When a surface Al atom (bonded to F and 3 N; 1.7 Å below the adsorbate-free surface's top heavy atom; one of 5 alike) beside intact adsorbed SiH2Cl2 on (0001) surface of AlN with three fluorine atoms for every four outermost aluminum atoms (at a coverage of 1.00/nm²) is calculated with PBEsol ΔSCF on r2SCAN+rVV10 geometries (remark: its lab check passed, but had no case like this; the slab has an unscreened polarization field; the slab's own field lowers the top's lines by roughly 0.55 eV against the substrate's; at best metastable, as a reacted form is lower; a bond of the surface opens), the core-level Al 2p3/2 binding-energy shift (relative to the substrate's own line) is -0.38 eV.